Computed values

| Compound | Space group | Case | Functional | Remark | Result |
|---|---|---|---|---|---|
| alpha-quartz O2Si | P3_221 | defect pair of a Sn-for-Si substitution and an O vacancy, charge +1, spin 1/2, about C1 symmetry, nucleus: O with 1 Si at 1.60 Å and 1 Sn at 1.95 Å, 1.95 Å from the atom with the most spin | r2SCAN on HSE06 geometries | this charge is never the stable one; in a test radical the isotropic part was over 25% off the all-electron value | isotropic ¹⁷O hyperfine coupling a -27.8 MHz; axial ¹⁷O hyperfine coupling b (A∥ = a + 2b) -22.2 MHz |
| baddeleyite-type HfO2 | - | B interstitial defect, charge +2, spin 1/2, about C1 symmetry, nucleus: O with 4 Hf at 2.11 to 2.26 Å, 3.01 Å from the atom with the most spin | PBEsol on HSE06 geometries | this charge is never the stable one | isotropic ¹⁷O hyperfine coupling a -12.1 MHz; axial ¹⁷O hyperfine coupling b (A∥ = a + 2b) -6.87 MHz; quadrupole coupling eQVzz/h of ¹⁷O 0.48 MHz; net spin on the atom (in its Voronoi cell) 0.057 electrons |